F-43m CdTe(110) on Fm-3m CaO(100), fit 2 was studied in r²SCAN+rVV10, where its ideal work of separation equals 0.316 J m⁻², its shortest interfacial contact distance equals 2.23 Å and its interface dipole potential step ΔV equals 1.14 eV.